Computed values

With DFT-r2SCAN, we obtain for CsTiO(BO3) in No. 143 a magnetization M of 0.0 μB per atom.
With r2SCAN+D4, we obtain for LaCuOI2 in P4/nmm a magnetization M of 0.0 μB per atom.
With DFT-r2SCAN, we obtain for LiAu2Al2 in No. 164 a magnetization M of 0.0 μB per atom.
Calculations on Li5Ni2CrO4F4 in No. 12 with r2SCAN+U yield a magnetization M of 0.0 μB per atom.
With DFT-r2SCAN, we obtain for Nb2AlB2 in No. 127 a magnetization M of 0.0 μB per atom.
Calculations on BaZnSi2O6 in No. 15 with DFT-r2SCAN yield a magnetization M of 0.0 μB per atom.
With DFT-r2SCAN, we obtain for Li2PdF4 in No. 12 a magnetization M of 0.0 μB per atom.
Calculations on Ba2CuIrN2 in P42/mnm with DFT-r2SCAN yield a magnetization M of 0.0 μB per atom.
With DFT-r2SCAN, we obtain for ScRh3H2 in No. 166 a magnetization M of 0.0 μB per atom.
With DFT-r2SCAN, we obtain for NbPtSn in No. 216 a magnetization M of 0.3 μB per atom.
With optB86b-vdW, we obtain for Sr2CuO2Br in No. 166 a magnetization M of 0.0 μB per atom.
With DFT-r2SCAN, we obtain for Li3ZnGa2 in No. 141 a magnetization M of 0.0 μB per atom.
With DFT-r2SCAN, we obtain for CaMg2Au4 in No. 139 a magnetization M of 0.0 μB per atom.
With DFT-r2SCAN, we obtain for Cs2NaInF6 in No. 225 a magnetization M of 0.0 μB per atom.
With r2SCAN+rVV10, we obtain for CoSeCl in No. 59 (remark: the magnetic order is undecided) a magnetization M of 0.0 μB per atom.
With DFT-r2SCAN, we obtain for ZnSe2O5 in No. 60 a magnetization M of 0.0 μB per atom.